Formula, Space group, Case, Method, Remark, Result
InAlP2 in the P-4m2 structure with 12.5% Zn occupancy of the Al sublattice (1.4×10²¹ cm⁻³), -, "ordered alloy supercell, periodic charge-neutral doping, pristine r2SCAN lattice constants, SOC not included", LAK on r2SCAN geometries, the same calculation in HSE06 missed its lab check, optical effective mass of the holes 0.715 m_e; unscreened plasma energy 1.62 eV
regular arsenic-arsenic bond near the interface of Al2O3 with the arsenic-terminated (001) face of GaAs, -, "1.0 Å into the GaAs from interface 1, the upper As-terminated (001) face of GaAs against Al2O3, at a site bonded to 1 As + 2 Ga", hybrid DFT (HSE06), one site in one model; shallow levels aren't counted, stable charge across the gap of GaAs 0.00 e
AuAl2, "Fm-3m, No. 225", "free-standing [100] nanowire (d = 0.59 nm), Al6Au3 per period, 9 atoms in total", RPBE on rescaled r2SCAN geometries, "partly reconstructed from the ideal cut; run without spin, though it may be magnetic", density of states at the Fermi level 0.758 states/(eV atom)
germanium (100)-(2×1) with a single chlorine on each dimer atom, -, "etch step (*Ge)2(*GeCl)GeCl + F(g) → (*Ge)2GeClF + *GeCl• (F• breaking the Ge-Ge dimer bond), lateral cell area of 1.28 nm²", RPBE//r2SCAN+rVV10, not checked against measurements, "reaction energy (from the separated reactants to the product) -2.53 eV; reaction energy (from the separated reactants to the product, at the best site found) -2.85 eV"
beta-Si3N4, P63/m, "Bi on Si's site, charge -2, spin 1/2, about Cs symmetry, nucleus: N with 3 Si at 1.74 to 1.75 Å, 3.3 Å from the atom with the most spin, mean of 2 alike", r2SCAN on HSE06 geometries, in a test radical the isotropic part was over 25% off the all-electron value, isotropic ¹⁴N hyperfine coupling a 4.58 MHz; axial ¹⁴N hyperfine coupling b (A∥ = a + 2b) 0.81 MHz
amorphous SiO2 on amorphous InGaZnO4, -, In atom (bonded to 5 O at 1.96 to 2.47 Å; 5.2 Å from the defect's centre; 0.3 Å into the amorphous SiO2 from the interface) at an O vacancy with added N (charge +5; 0.9 Å into the amorphous InGaZnO4 from the interface) in a stack, r2SCAN ΔSCF on HSE06 geometries, atoms' shifts narrowly missed their lab check; one small model of the interface; includes a wider rearrangement of the stack; an unsure alignment; atoms move off their sites; includes this model's interface dipole, core-level In 3d binding-energy shift (relative to the mean line inside the amorphous InGaZnO4 without the defect) 1.41 eV
a bilayer of PtSSe (S-Pt-Se from the bottom) on ZrS2 sliding from AbC AcB to AbC BaC stacking, -, "sites lettered from the bottom, anions in capitals, strained to a common lattice", DFT (LDA), not checked against measurements, lattice constant 3.601 Å; change in the electrostatic potential step (vacuum above minus below) -189.6 mV; switchable 2D polarization (half the magnitude of the change in the vertical dipole per area) 0.839 pC/m; sliding barrier (out of AbC AcB stacking) 23.03 meV per unit cell; sliding barrier per area (out of AbC AcB stacking) 2.050 meV/Å²; sliding barrier (out of AbC BaC stacking) 10.10 meV per unit cell
"single Mo atom adsorbed at an A-type, square-microfaceted step of Au(111)", -, -, RPBE, "the same calculation in r2SCAN+rVV10 missed its lab check on barriers; the adatom is metastable, as it's lower once it enters or rearranges the surface", "hopping barrier on the upper terrace 0.111 eV; hopping barrier along the step's foot 0.503 eV; barrier for descending the step by a hop, from its upper edge 0.423 eV; Ehrlich-Schwoebel barrier by a hop (descent saddle less terrace saddle) 0.269 eV; barrier for descending the step by exchange, from its upper edge 0.001 eV; Ehrlich-Schwoebel barrier by exchange (descent saddle less terrace saddle) -0.154 eV"